Calculated properties

Calculations on Mg5Se3Te2 (Imm2, orthorhombic) with MS0 yield a calculated band gap of 2.73 eV.
Calculations on LiYCu4 (F-43m, cubic) with DFT-HSE06 yield a calculated band gap of 0.00 eV.
With DFT-HSE06, we obtain for GaAl2P3 (Imm2, orthorhombic) a calculated band gap of 2.29 eV.
Calculations on Hf4SnPbAs6 (I-42m, tetragonal) ((100) in-plane biaxial strain of +0.8%) with DFT-r2SCAN yield a calculated band gap of 0.00 eV.